DFT results

a slab model of the orthorhombic Pca21 Hf0.5Zr0.5O2 (001) surface (free-standing, 2 cation layers) (polarization along the c axis, alternating Hf/Zr layers, OH⁻ added to the positive side and H⁺ to the negative side, 1 of each per 26 Å² surface cell) was studied in r2SCAN+rVV10 (remark: not checked against measurements; it may have no barrier to the lower form; rough, as the bare film leaves this phase; only metastable), where its ΔE_rxn per pair of charges added to the faces (clean-slab reference, H2O consumed, exothermic if negative) equals -0.950 eV.

Within one-shot HSE06 on r2SCAN+rVV10 orbitals and geometries, a free-standing (001) film of 3 cation layers cut from polar orthorhombic (Pca21) ZrO2 (polar axis c, with 2 H2O taken up on each face and 1 × (H⁺ taken off on the positive face and H⁺ added on the negative face) per 27 Å² cell) (remark: not checked against measurements; rough, as the bare film leaves this phase) is found to have an energy change per cell on H2O uptake, relative to the bare film (negative if favourable) of -4.531 eV.

a free-standing (001) film of 4 cation layers cut from polar orthorhombic (Pca21) HfO2 (polar axis c, with 1 × (OH⁻ added on the positive face and H⁺ added on the negative face) per 26 Å² cell) was studied in PBEsol on r2SCAN+rVV10 geometries (remark: not checked against measurements; rough, as the bare film leaves this phase), where its ΔE_rxn per pair of charges added to the faces (clean-slab reference, H2O consumed, exothermic if negative) equals -1.236 eV.